DFT results

formula; space group; system; theory; work function [eV]
Ti5NbIr6(0 0 1); Immm; 12.2 Å thin film; DFT-r2SCAN; 4.5